Calculated properties

DFT (r2SCAN) predicts that crystalline NbYC2/ZrO2, with 2 interfacial O atoms per nm² (remark: a learned potential made the glass) has a work function Φ of the detached electrode of 4.197 eV and an unrelaxed work of separation of 3.675 J/m2.
DFT (r2SCAN) gives crystalline Ag3Mo/HfO2, with 4.5 interfacial O atoms per nm² (remark: a learned potential made the glass) a work function Φ of the detached electrode of 5.602 eV and an unrelaxed work of separation of 3.551 J/m2.
DFT (r2SCAN) predicts that Mo3V/HfO2 (remark: a learned potential made the glass) has a work function Φ of the detached electrode of 3.965 eV and an unrelaxed work of separation of 2.740 J/m2.
DFT (r2SCAN) gives largely disordered Zr3Cr/ZrO2, with 4.5 interfacial O atoms per nm² (remark: a learned potential made the glass) a work function Φ of the detached electrode of 3.605 eV.
DFT (r2SCAN) gives Sr3Ta/Al2O3 (remark: a learned potential made the glass) a work function Φ of the detached electrode of 2.550 eV.
DFT (r2SCAN) gives largely disordered ScZn/HfO2, with 4.5 interfacial O atoms per nm² (remark: a learned potential made the glass) a work function Φ of the detached electrode of 3.527 eV.
DFT (r2SCAN) gives Pb3Mo/ZrO2 (remark: a learned potential made the glass) a work function Φ of the detached electrode of 3.940 eV and an unrelaxed work of separation of 0.233 J/m2.
DFT (r2SCAN) predicts that Ti3Ru/HfO2 (remark: a learned potential made the glass) has a work function Φ of the detached electrode of 3.517 eV and an unrelaxed work of separation of 3.783 J/m2.
DFT (r2SCAN) gives Mo3W on amorphous Al2O3 (remark: a learned potential made the glass) a work function Φ of the detached electrode of 4.032 eV and an unrelaxed work of separation of 2.246 J/m2.
DFT (r2SCAN) gives Pd3Ti/HfO2 (remark: a learned potential made the glass) a work function Φ of the detached electrode of 4.219 eV and an unrelaxed work of separation of 2.007 J/m2.
DFT (r2SCAN) gives crystalline Ti3Hf/Al2O3 (remark: a learned potential made the glass) a work function Φ of the detached electrode of 4.084 eV and an unrelaxed work of separation of 4.193 J/m2.
DFT (r2SCAN) predicts that crystalline HfNbC2 on amorphous Al2O3 (remark: a learned potential made the glass) has a work function Φ of the detached electrode of 3.385 eV and an unrelaxed work of separation of 1.355 J/m2.
DFT (r2SCAN) predicts that crystalline V3ZrN4/Al2O3, with 2 interfacial O atoms per nm² (remark: a learned potential made the glass) has a work function Φ of the detached electrode of 4.471 eV and an unrelaxed work of separation of 2.655 J/m2.
DFT (r2SCAN) gives crystalline Ni3Ta/Al2O3, with 7 interfacial O atoms per nm² (remark: a learned potential made the glass) a work function Φ of the detached electrode of 5.140 eV and an unrelaxed work of separation of 2.822 J/m2.
DFT (r2SCAN) gives largely disordered HfPt/HfSiO4, with 4.5 interfacial O atoms per nm² (remark: a learned potential made the glass) a work function Φ of the detached electrode of 4.317 eV.
DFT (r2SCAN) predicts that IrTa/HfO2 (remark: a learned potential made the glass) has a work function Φ of the detached electrode of 4.110 eV and an unrelaxed work of separation of 3.532 J/m2.
DFT (r2SCAN) gives ReTa/Al2O3 (remark: a learned potential made the glass) a work function Φ of the detached electrode of 3.959 eV and an unrelaxed work of separation of 2.933 J/m2.
DFT (r2SCAN) predicts that FeRu/Al2O3 (remark: a learned potential made the glass) has a work function Φ of the detached electrode of 4.516 eV and an unrelaxed work of separation of 1.454 J/m2.
DFT (r2SCAN) gives Ta/Al2O3 (remark: a learned potential made the glass) a work function Φ of the detached electrode of 3.926 eV and an unrelaxed work of separation of 3.137 J/m2.
DFT (r2SCAN) predicts that crystalline ScZrC2/HfO2, with 7 interfacial O atoms per nm² (remark: a learned potential made the glass) has a work function Φ of the detached electrode of 5.434 eV.
DFT (r2SCAN) gives NiRe on amorphous ZrO2 (remark: a learned potential made the glass) a work function Φ of the detached electrode of 4.481 eV and an unrelaxed work of separation of 2.218 J/m2.
DFT (r2SCAN) predicts that largely disordered HfRu/Al2O3, with 7 interfacial O atoms per nm² (remark: a learned potential made the glass) has a work function Φ of the detached electrode of 4.299 eV.
DFT (r2SCAN) gives crystalline Tc3Al on amorphous HfO2 (remark: a learned potential made the glass) a work function Φ of the detached electrode of 4.736 eV and an unrelaxed work of separation of 1.969 J/m2.
DFT (r2SCAN) gives crystalline Cr3Pt/HfO2 (remark: a learned potential made the glass) a work function Φ of the detached electrode of 4.587 eV and an unrelaxed work of separation of 2.790 J/m2.